r2SCAN+rVV10 predicts that NaLi₇Mg₄Cd₄Bi₈ [I4̄m2, tetragonal] has a cell volume per atom of 26.4 Å3/atom.